Calculated properties

Crystal, Space group, Case, Theory, Remark, Result
pristine Cu(111), -, "reaction Hf(OtBu)4 → C16H35HfO4* + H* (by C-H scission; Hf(OtBu)4 = tetrakis(tert-butoxo)hafnium) at a full inhibitor layer of ethanol (bound by EtOH → C2H5O* + ½ H2; 4.7 per nm²), 1.48 nm² cell", r²SCAN+rVV10, "an unconfirmed saddle; the inhibitors move aside, over an unknown barrier", Bader partial charge on the reacting C atom in the transition-state structure -0.18 e; Bader partial charge on the reacting H atom in the transition-state structure -0.12 e
a-Ga-Zn-O (cation ratio Ga:Zn = 2:1), -, "Ga atom (with a share of the trapped electrons; neighbours O at 1.88, 1.89 and 1.90 Å; nearest metal Ga at 2.42 Å; 3.06 Å from the defect) at an O vacancy holding one H (charge -1; as H on metal; the missing O was bonded to 3 Ga; nearest metals Ga at 1.8 Å, Ga at 2.4 Å, Ga at 2.5 Å, Ga at 2.6 Å and Zn at 3.0 Å)", HSE06 ΔSCF on r²SCAN geometries, "not checked against measurements; a learned potential made the glass; metals trap two of the electrons, and in HSE06 such forms are almost never as stable as charge +1; without the cell's charged background, about 0.2 eV higher per unit of positive charge", "Ga 2p chemical shift in binding energy, referenced to the average of all Ga sites in the defect-free film -0.49 eV"
sphalerite-type ZnO with Be occupying 50% of the cation sublattice, -, "stress-free, one quasi-random Zn24Be24O48 cell", r²SCAN+rVV10, not checked against measurements, energy referenced to the wurtzite polymorph -14.9 meV per formula unit
wurtzite AlN co-doped with Zn (12.5% of cation sites) and Ti (12.5% of cation sites), -, "stress-free, one quasi-random Al36Zn6Ti6N48 cell", r²SCAN+rVV10, -, "mass density 3.731 g/cm3; ω_eff,⊥ of the polar phonons (⊥ c) 625 cm^-1; ω_eff,∥ of the polar phonons (∥ c) 541 cm^-1"
underdense amorphous InGaZnO4 of density 4.75 g/cm³, -, "In atom (bonded to 5 O; 3.66 Å from the defect) at an O vacancy holding one H (charge -1; as H on metal; the missing O was bonded to 2 In and 1 Zn; nearest metals Zn at 1.8 Å, In at 2.3 Å, In at 2.3 Å, Ga at 3.2 Å and Ga at 3.7 Å)", DFT (r2SCAN), "not checked against measurements; a learned potential made the glass; metals trap two of the electrons, and in HSE06 such forms are almost never as stable as charge +1; without the cell's charged background, about 0.2 eV higher per unit of positive charge; with the core hole its sign may differ", initial-state In 1s core-level binding energy shift relative to the In average in the defect-free film -0.06 eV; initial-state indium 1s core-electron binding energy minus that of the same atom without the defect -0.04 eV
conversion of cyclic BBB to open-chain BBB (both adsorbed) on Rh(111), -, -, harmonic transition-state theory on optB88-vdW//rev-vdW-DF2, the same calculation in rev-vdW-DF2 missed its lab check on barriers; the saddle has no imaginary mode on a rigid slab, "log10 of the rate constant of the forward reaction in s⁻¹ at 200 °C 12.7; log10 of the rate constant of the forward reaction in s⁻¹ at 300 °C 12.7; log10 of the rate constant of the forward reaction in s⁻¹ at 400 °C 12.8; log10 k_b(300 °C) in s⁻¹, backward reaction 4.8"
alpha-Al2O3, R-3c, "C on Al's site next to C on O's site, charge +3, C1 symmetry, atom: the defect's C with the longer distance to its nearest O, with 2 O, 1 C and 1 Al as neighbours", DFT (r2SCAN), the structure may be metastable in r2SCAN, largest eigenvalue of the on-site force-constant matrix (all other atoms held fixed) 42.9 eV/Å²; second-largest eigenvalue of the single-atom Hessian (all other atoms frozen) 29.6 eV/Å²; on-site force constant along the softest direction (all other atoms fixed) 20.4 eV/Å²
[Hg(C3H4N2)(OH)(H2O)]+ in aqueous media, -, "T-shaped, singlet, ligand bound by 1 ring N, protonated at ring N; ligand, in any protonation state: imidazole", ωB97M-V/SMD//B3LYP-D4 with no outer waters, -, highest occupied orbital eigenvalue ε_H -9.696 eV; LUMO energy (may be a diffuse state) 0.397 eV; ΔE_solv (continuum model) -293.5 kJ mol⁻¹; μ (center-of-mass origin) 11.69 D
oxygen vacancy (V_O) close to the interface between amorphous Al2O3 and amorphous InGaZnO4, -, 1.6 Å into the amorphous InGaZnO4 from interface 2, TASK, one site in one model; one charge is only metastable; the glass itself may hold the carrier; includes a wider rearrangement of the stack; a lower structure may be missing; the same calculation in HSE06 missed its lab check, thermodynamic transition level ε(+2/+1) relative to the valence band maximum of amorphous InGaZnO4 2.50 eV
sinoite (disilicon dinitride oxide), -, Ru_Si center, DFT (r2SCAN), the spin is unsure, "local magnetic moment on the Ru atom in charge state -1, within its PAW sphere 0.75 μ_B; local magnetic moment on the Ru atom in charge state -3, within its PAW sphere 0.75 μ_B; local magnetic moment on the Ru atom in charge state -4, within its PAW sphere 1.44 μ_B"
amorphous oxide with a metal composition of In:Ga:Zn = 3:2:1, -, "O atom (bonded to 1 In, 1 Ga and 2 Zn; 2.99 Å from the defect) at an O vacancy holding one H (charge -1; as H on metal; the missing O was bonded to 2 In and 2 Ga; nearest metals Ga at 2.0 Å, In at 2.1 Å, In at 2.2 Å, Ga at 2.2 Å and In at 3.5 Å)", HSE06 on r²SCAN geometries, "such values missed their lab check; a learned potential made the glass; metals trap two of the electrons, and in HSE06 such forms are almost never as stable as charge +1", ¹⁷O quadrupolar coupling constant C_Q -3.78 MHz
fourth transition state in the aqueous cleavage of the Si-N bond of Si(NH2)2F-NHSiH3 (a cluster model of silicon nitride) by HF, -, "3 further explicit waters, etchant at 1 mol/L, associative path; at this point: H transfer", ωB97M-V/SMD//B3LYP-D4, -, Wiberg bond order between the central Si and the leaving N 0.51; central Si atomic charge (IAO) 1.85 e; IAO partial charge of the leaving nitrogen atom -1.03 e